First-principles data

Compound  Theory  Remark  Reaction energy (each species adsorbed separately) [eV]
the reaction CHC* + O* → C2* + OH* on Ru(10-15)  optB88-vdW//rev-vdW-DF2  not checked against measurements  0.41